DFT results

Rb3Ru2O6 (space group R3) by r2SCAN shifted to the HSE06 gap → n⊥c (λ = 589 nm) 2.05, nc(589 nm) 0.01
CsBiHgBr6 (space group #149) by r2SCAN shifted to the HSE06 gap + SOC → n⊥c (λ = 589 nm) 2.10, nc(589 nm) 2.06
NH4Ni(HCO2)Cl2 (space group #15) by r2SCAN+U+rVV10 shifted to the HSE06 gap → index of refraction at 589 nm approximately perpendicular to the bc-plane 1.67, nb(589 nm) 1.67, 589 nm refractive index for polarization 6° off the c-axis 1.81
iron trichloride (space group #149) by r2SCAN+U+rVV10 shifted to the HSE06 gap → n⊥c (λ = 589 nm) 2.28, nc(589 nm) 2.13
Y16Se16F15 (space group #6) by r2SCAN shifted to the HSE06 gap → nb(589 nm) 2.25, n(589 nm) nearly ⊥ ab 2.31, RI at 589 nm (vibration direction 9° from a) 2.43
RbAgCu2I4 (space group #23) by r2SCAN+rVV10 shifted to the HSE06 gap → na(589 nm) 2.21, nb(589 nm) 2.10, nc(589 nm) 2.08
SrIn2Se4 (space group #66) by r2SCAN+rVV10 shifted to the HSE06 gap → na(589 nm) 2.89, nb(589 nm) 2.62, nc(589 nm) 2.61
LiAlP2S6 (space group C2/c) by r2SCAN+rVV10 shifted to the HSE06 gap → 589 nm refractive index for polarization 39° off the c-axis 2.30, RI at 589 nm (vibration direction 43° from a) 2.39, nb(589 nm) 2.52
Rb2AuNbS4 (space group #70) by r2SCAN+rVV10 shifted to the HSE06 gap → na(589 nm) 2.59, nb(589 nm) 2.47, nc(589 nm) 2.42
C22H16O2 (space group #7) by r2SCAN+rVV10 shifted to the HSE06 gap → n(589 nm) nearly ⊥ ab 1.72, nb(589 nm) 1.96, RI at 589 nm (vibration direction 6° from a) 2.26
Bi2MoO6 (space group I-42m) by r2SCAN shifted to the HSE06 gap + SOC → n⊥c (λ = 589 nm) 2.55, nc(589 nm) 2.47
Li8NpSe6 (space group #148) by r2SCAN shifted to the HSE06 gap → n⊥c (λ = 589 nm) 2.34, nc(589 nm) 2.38